Calculated properties

MgHf2Ni4Al (P-3m1, no. 164); PBEsol (remark: without LO-TO splitting); ω_max(Γ) 367 cm-1
PdAg3 (P63/mmc), neutral Pd vacancy, 24-atom cell, Pd-rich; LDA (remark: doubtful: it includes the strain energy of another functional's geometry); ΔE_f 1.4 eV
IrRhAl2 (Fm-3m, no. 225), (110) surface, 10.5 Å thick film; r²SCAN+SOC; workfunction 5.0 eV
InGa2Te3, neutral Te monovacancy (site 6 of 6) in a sheet, pure-element reservoirs, 36-atom supercell; HSE06 (remark: doubtful: it includes the strain energy of another functional's geometry); ΔE_f 2.0 eV